| Crystal | System | Theory | Remark | Surface energy [J/m2] |
|---|---|---|---|---|
| C54 titanium digermanide | (100) slab, 5.0-Å-thick slab | r2SCAN meta-GGA | doubtful: it includes the strain energy of another functional's geometry | 1.47 |